{"formula": "KPb2Cl6", "sg": "P42/mnm", "xc": "r²SCAN+rVV10", "K 3p PDOS per atom integrated over occupied states": 6.0, "centre of gravity of the occupied K 3p states with respect to the Fermi energy [eV]": -11.84, "Pb 6s PDOS per atom integrated over occupied states": 1.8, "centre of gravity of the occupied Pb 6s states with respect to the Fermi energy [eV]": -6.29, "Pb 6p PDOS per atom integrated over occupied states": 1.3, "Cl 3p PDOS per atom integrated over occupied states": 5.5}
{"formula": "PdPtP", "sg": "Pnma", "xc": "r2SCAN", "Pd 4d PDOS per atom integrated over occupied states": 9.2, "centre of gravity of the occupied Pd 4d states with respect to the Fermi energy [eV]": -3.44, "Pt 5d PDOS per atom integrated over occupied states": 8.8, "centre of gravity of the occupied Pt 5d states with respect to the Fermi energy [eV]": -4.32, "P 3p PDOS per atom integrated over occupied states": 3.4, "centre of gravity of the occupied P 3p states with respect to the Fermi energy [eV]": -5.71}